First-principles data

crystal & symmetry & functional & remark & E_form [eV per atom] \\
\hline
orthorhombic scandium platinum silicide (Sc2Pt3Si2) & Pbam & r²SCAN+rVV10 & doubtful: it includes the strain energy of another functional's geometry & -1.28 \\